Calculated properties

r2SCAN run on Pt in place of Pd at the interface of Pd(001) on GaAs(001), 0.78×10¹⁴ per cm² (remark: an idealized interface; this method failed its lab check on Si and Ge) finished: interfacial segregation energy (Pd bulk reference) = 0.01 eV, Schottky barrier height change for electrons relative to the clean interface = 0.01 eV
r2SCAN run on Ga in place of Si at the interface of TiSi(101) on Si(001), 0.84×10¹⁴ per cm² (remark: a nearly equal site gives another shift; an idealized interface; this method failed its lab check) finished: interfacial segregation energy (Si bulk reference) = -0.88 eV, ΔE_seg (TiSi bulk → interface) = -0.69 eV, Schottky barrier height change for electrons relative to the clean interface = -0.02 eV